Computed values

crystal; symmetry; method; formation energy [eV/atom]
CaNi2As2; I4/mmm; MACE-MPA-0 (machine-learned potential); -0.67